| Formula | Symmetry | Functional | Spectral reflectance R(λ) at 450 nm [%] | Spectral reflectance R(λ) at 550 nm [%] | Spectral reflectance R(λ) at 633 nm [%] | Spectral reflectance R(λ) at 650 nm [%] |
|---|---|---|---|---|---|---|
| LaRhSi2 | P21/m | r2SCAN meta-GGA | 43 | 47 | 46 | 47 |
| Sc6O5 | C2/m | r2SCAN meta-GGA | 62 | 70 | 75 | 77 |